Calculated properties

| Formula | Symmetry | System | Theory | Remark | Result |
|---|---|---|---|---|---|
| Pb1 S1 (111) surface | Fm3̄m, no. 225 | relaxed 1×1 slab with Pb and S terminations, thickness 17.3 Å, interlayer spacing at the cut 1.73 Å, S-terminated surface, Pb at a depth of 1.28 Å from the outermost atom | DFT (r2SCAN) | may depend on the slab's thickness | outward displacement from the bulk site 0.62 Å; lateral displacement from the bulk site 0.00 Å; Bader charge 1.04 e; shortest Pb-S distance 2.754 Å; atomic magnetic moment 0.05 μB |
| zinc-blende AlP | - | Ta substituting for Al (Ta_Al), defect charge of +2 | DFT (r2SCAN) | - | displacement of Ta from the lattice site 0.01 Å |
| amorphous multicomponent oxide with In, Ga and Zn cations in a mole ratio of 3:1:1 | - | Zn atom (bonded to 4 O at 1.89 to 2.03 Å), quenched, defect-free, sample ID 6 | r2SCAN with semicore states | such values missed their lab check; a learned potential made the glass | quadrupole coupling C_Q of ⁶⁷Zn 28.5 MHz |
| amorphous ternary oxide containing gallium and zinc in a mole ratio of 1 to 1 | - | O atom (bonded to 1 Ga and 2 Zn; 3.11 Å from the defect) at an O vacancy (charge 0; the missing O was bonded to 1 Ga and 2 Zn; nearest metals Ga at 1.5 Å, Zn at 1.6 Å, Zn at 1.7 Å, Zn at 3.5 Å and Zn at 3.6 Å) | DFT (r2SCAN) | such values missed their lab check; a learned potential made the glass | quadrupole coupling C_Q of ¹⁷O 5.40 MHz; field-gradient asymmetry η 0.71 |
| cleavage of Si₂H₆* to 2 SiH₃* on Si-terminated Mo₃Si(110) at 3.7 N(CH₃)₂ nm⁻² precoverage | - | 1.35 nm² of surface per periodic cell | rev-vdW-DF2 | not checked against measurements; the layer rearranges into a higher form than its reference, and a lower one may exist; an adsorbate has partly split; an adsorbed state may be short-lived; the search may have missed a lower arrangement of the layer | reaction energy (each species adsorbed separately) 0.12 eV |
| amorphous Ga2O3 | - | Ga atom (bonded to 4 O; 3.63 Å from the defect) at interstitial H (charge +1; as a hydroxyl; nearest metals Ga at 2.3 Å, Ga at 2.4 Å, Ga at 2.4 Å, Ga at 2.5 Å and Ga at 2.9 Å) | DFT (r2SCAN) | such values missed their lab check; a learned potential made the glass | quadrupole coupling C_Q of ⁷¹Ga 20.8 MHz; field-gradient asymmetry η 0.84 |
| zinc-blende AlAs | F-43m | Ge on Al's site next to a vacancy of Al, in the lowest form on its migration path | DFT (PBEsol) | not checked against measurements | lowest principal value of the elastic dipole (positive if it expands the crystal) (charge -2, Fermi level at the valence band top) -8.1 eV; middle principal value of the elastic dipole (positive if it expands the crystal) (charge -2, Fermi level at the valence band top) -7.5 eV; highest principal value of the elastic dipole (positive if it expands the crystal) (charge -2, Fermi level at the valence band top) -7.2 eV |
| CoSi₂(111)/bcc Ta(110) coincidence interface with Si-terminated CoSi₂, B on a Si site | - | solute coverage 1 atom per 1.22 nm², 5:8 coincidence cell, 24.7° rotation, Ta strained 0.5% and -1.5% | DFT (r2SCAN) | this method missed its lab check; an idealized interface, with no sites tried inside the Ta; the conductor would break within itself first | Rice-Wang change in the work of separation per solute atom (negative if embrittling) (solute on the CoSi2 fracture surface) 0.62 eV; change in the work of separation per area (solute on the CoSi2 fracture surface) 0.08 J/m² |
| Ru | P63/mmc | Cu-Cu pair (Cu on Ru's site), 96-site supercell | PBEsol on rescaled r2SCAN geometries | the same calculation in r2SCAN missed its lab check on indium's pairs in Cu and Ag | binding energy (of the most stable configuration found, positive if they attract) 0.231 eV |
| Pd2 Si1 | P6̄2m, no. 189 | Ru in solid solution, element-rich limits at μ_i = μ_i(pure element) or where a vacancy formation energy reaches zero, other compounds neglected | optB86b-vdW on r2SCAN geometries | the same calculation in r2SCAN missed its lab check | equilibrium activation energy of diffusion by Pd vacancies, from its most stable site (Pd-rich) 2.92 eV; equilibrium activation energy of diffusion by Pd vacancies, from its most stable site (Si-rich) 1.91 eV |
| substitutional Co on the Zr site in freestanding 1T-ZrSe₂ monolayer | - | - | r2SCAN+rVV10 | - | most stable charge with Fermi level in mid gap -1 e |
| Ta(CH3OH)(CH3O)3(NH2) adsorbed on N-terminated ε-TaN(10-11) | - | - | optB88-vdW//rev-vdW-DF2 | the same calculation in rev-vdW-DF2 missed its lab check | formation energy (against Ta(s), CH4(g), H2O(g), NH3(g) and H2(g)) -3.59 eV |